DFT results

| Formula | Space group | System | Method | Strain normal to the (0001) plane [%] |
|---|---|---|---|---|
| β-diniobium nitride | - | (0001) in-plane biaxial strain of -2.4% | LDA | 2.186 |
| ZrNb3Mo2N6 | P3m1, #156 | (0001) in-plane biaxial strain of +2.4% | PBE | -1.136 |
| Ta2Nb3C5 | R-3m | +1% biaxial strain in the (0001) plane | PBE | -0.713 |
| SrLiSn | P63/mmc | +1% biaxial strain in the (0001) plane | PBEsol | -0.537 |
| HfTi2W3N6 | P3m1, #156 | (0001) in-plane biaxial strain of -1% | r2SCAN | 0.572 |
| La2PbSnO6 | R-3, #148 | (0001) in-plane biaxial strain of +1% | PBEsol | -0.695 |
| hcp iron | - | (0001) in-plane biaxial strain of +1% | PBEsol | -0.519 |
| ordered Mg0.5Zn0.5O | R3m, #160 | (0001) in-plane biaxial strain of -0.8% | PBE | 0.547 |
| Y2Ni2BiSb | R3m, #160 | (0001) in-plane biaxial strain of -3% | PBEsol | 2.602 |
| ordered Ge0.375Si0.625 | P3m1, #156 | (0001) in-plane biaxial strain of -0.5% | PBEsol | 0.175 |
| TiW2NbS8 | P3m1 | -2% biaxial strain in the (0001) plane | PBE+D3(BJ) | 0.681 |
| MgCdZnS3 | P3m1, #156 | (0001) in-plane biaxial strain of +1.2% | PBE | -0.854 |
| Ni2CuSn | R3m, #160 | (0001) in-plane biaxial strain of -1% | PBEsol | 0.850 |
| sodium indate | R-3m, #166 | (0001) in-plane biaxial strain of +2.4% | PBE | -1.346 |
| δ-tungsten mononitride | - | (0001) in-plane biaxial strain of -1.2% | PBE | 1.029 |
| ordered In0.5GaAl0.5Se3 | R3, #146 | (0001) in-plane biaxial strain of +0.8% | PBEsol | -0.588 |
| ScIn3O6 | R3 | +3% biaxial strain in the (0001) plane | PBEsol | -3.022 |
| CsBa2AsBr2 | P-6m2, #187 | (0001) in-plane biaxial strain of -1.5% | PBE | 0.799 |
| GeSi5 | P3m1 | +1.5% biaxial strain in the (0001) plane | PBEsol | -0.629 |
| ordered MoS0.25Se1.75 | P3m1, #156 | (0001) in-plane biaxial strain of +1% | r²SCAN+D3(BJ) | -0.407 |
| ordered WS0.5Se0.5Te | P3m1, #156 | (0001) in-plane biaxial strain of -3% | r²SCAN+D3(BJ) | 1.314 |
| ZrTiS2Se2 | P3m1 | -4.5% biaxial strain in the (0001) plane | PBE+D3(BJ) | 2.286 |
| ordered ScIn0.5Ga0.5Se3 | R3, #146 | (0001) in-plane biaxial strain of +2% | r2SCAN | -1.851 |
| ordered CuIn0.5Ga0.5O2 | P-3m1, #164 | (0001) in-plane biaxial strain of -1.2% | PBEsol | 0.645 |
| HfTaFe4 | P6_3mc, #186 | (0001) in-plane biaxial strain of -0.75% | PBE | 0.479 |
| ordered K0.5Na0.5Cl | P-3m1, #164 | (0001) in-plane biaxial strain of +1.5% | PBE | -0.688 |
| Pb6S5Se | P-3m1, #164 | (0001) in-plane biaxial strain of +2.4% | PBE | -2.409 |
| WSeTe | P-6m2, #187 | (0001) in-plane biaxial strain of -1% | rev-vdW-DF2 | 0.470 |
| hexagonal GeSb4Te7 | P-3m1 | +2.4% biaxial strain in the (0001) plane | rVV10 | -2.535 |
| ScInGa2O6 | R3, #146 | (0001) in-plane biaxial strain of +1.6% | PBEsol | -1.412 |
| wurtzite boron nitride | - | (0001) in-plane biaxial strain of -0.75% | PBE | 0.090 |
| AlSc4N5 | R-3m | +2% biaxial strain in the (0001) plane | r2SCAN | -0.767 |